* amorphous HfO2 film surface with an areal OH density of 6.7/nm², reaction O-H* + Y(MeCp)3 → O-Y(MeCp)2* + MeCpH (Y(MeCp)3 = tris(methylcyclopentadienyl)yttrium) at a full inhibitor layer of butanethiol (bound by BuSH + OH* → C4H9S* + H2O; 3.3 per nm²), less one molecule per cell,, A = 1.19 nm² per cell: rev-vdW-DF2//r²SCAN+rVV10 (remark: not checked against measurements; an unconfirmed saddle; one patch of a glass that a learned potential made) ETS relative to the separated reactants -0.42 eV, energy barrier with respect to the adsorbed state 0.78 eV, ΔETS, inhibited minus uninhibited surface, each at its best site 0.39 eV
* amorphous SiO2 film surface with an areal OH density of 4.1/nm², reaction C10H23Si* + H2O → C10H24OSi + H* at a full inhibitor layer of (dimethylamino)dimethyl(octyl)silane (bound by SiMe2(nOct)(NMe2) + H* → SiC10H23* + C2H7N; 2.8 per nm²), 1.45 nm² surface unit cell, gas-phase pressure of 10 Pa: transition-state theory on HSE06-D3(BJ)//r²SCAN+rVV10 (remark: r2SCAN+rVV10 missed its lab check on layers' densities and losses; one patch of a glass that a learned potential made; the reference surface relaxed to a lower form; the slab has a lower form) base-10 logarithm of the per-site net rate in s⁻¹ at 150 °C, assuming no competing reactions -10.9, base-10 logarithm of the per-site net rate in s⁻¹ at 250 °C, assuming no competing reactions -8.9, base-10 logarithm of the per-site net rate in s⁻¹ at 350 °C, assuming no competing reactions -7.6, base-10 logarithm of the per-site net rate in s⁻¹ at 450 °C, assuming no competing reactions -6.6